First-principles data

Within PBEsol on rescaled r2SCAN geometries, the V_Al–H complex in hexagonal AlTa2C in P63/mmc (remark: not checked against measurements) is found to have a log10 of the vacancy-to-host-atom ratio at which half of the hydrogen is trapped at 100 °C of -15.6, a log10 of the vacancy-to-host-atom ratio at which half of the hydrogen is trapped at 400 °C of -8.7 and a log10 of the vacancy-to-host-atom ratio at which half of the hydrogen is trapped at 800 °C of -5.5.